{"compound": "Ag3TaSSe3", "space_group": "R3m, no. 160", "method": "PBEsol", "C13 [GPa]": 21.20, "C33 [GPa]": 40.76, "C44 [GPa]": 17.68, "Poisson's ratio (Voigt–Reuss–Hill average)": 0.294, "polycrystalline longitudinal sound velocity [km s⁻¹]": 2.738, "vt (polycrystal) [km s⁻¹]": 1.479}
{"compound": "Ca2Ni3As", "space_group": "R-3m, no. 166", "method": "WC", "electronic density of states near the Fermi level (within about 0.2 eV) [states/eV per atom]": 0.576}
{"compound": "Hf2ZrNbS8", "space_group": "P3m1, no. 156", "system": "at 8 GPa", "method": "rev-vdW-DF2", "electronic density of states near the Fermi level (within about 0.4 eV) [states/eV per atom]": 0.246}
{"compound": "Ga4NAs3", "space_group": "Cm, no. 8", "method": "PBEsol", "mean atomic volume [Å^3/atom]": 19}
{"compound": "TlRhS2", "space_group": "R3m, no. 160", "method": "BEEF-vdW", "GH [GPa]": 23.98, "polycrystalline Young's modulus (Hill) [GPa]": 63.69, "C11 [GPa]": 116.6, "C12 [GPa]": 44.98, "C13 [GPa]": 39.97, "C33 [GPa]": 81.47}
{"compound": "Li2CuIn", "space_group": "F-43m, no. 216", "method": "MACE-MPA-0 (machine-learned potential)", "remark": "without LO-TO splitting", "highest phonon wavenumber at q = 0 (without LO–TO splitting) [1/cm]": 373}
{"compound": "La3Au3Bi4", "space_group": "I-43d, no. 220", "method": "HSE06", "calculated band gap [eV]": 0.7}
{"compound": "Fe5Si", "space_group": "P-3m1", "method": "PBEsol", "C13 [GPa]": 132.9, "C33 [GPa]": 427.2, "C44 [GPa]": 84.09, "largest local magnetic moment (spin contribution) [μB]": 2.322, "MCA energy (positive for easy-axis anisotropy) [meV atom⁻¹]": -0.006, "magnetocrystalline anisotropy energy per unit volume (positive values favor an easy axis) [MJ/m³]": -0.085}
{"compound": "Nb6Fe7", "space_group": "R-3m, no. 166", "system": "at 8 GPa", "method": "HSE06", "net spin moment [μ_B/atom]": 1.2}
{"compound": "Al4SnC2Se", "space_group": "P-6m2", "method": "optB86b-vdW", "electronic density of states near the Fermi level (within about 0.2 eV) [states/eV per atom]": 0.153}
{"compound": "TiTaRe2Mo2", "space_group": "Imm2, no. 44", "system": "at 10 GPa", "method": "LDA", "electronic density of states near the Fermi level (within about 0.2 eV) [states/eV per atom]": 1.101}
{"compound": "LiGaSnSe4", "space_group": "I-4, no. 82", "method": "PBEsol", "hole effective mass mh* harmonically averaged over directions [mₑ]": 0.390}